DFT results

According to DFT-PBE, Li3Ag2F5 [Immm, orthorhombic] (remark: doubtful) has a hole mass (harmonic mean over directions) of 4.849 m_e.
According to DFT-PBEsol, SnSi2Ge3 [I-4m2, tetragonal] has a bulk modulus of 71 GPa.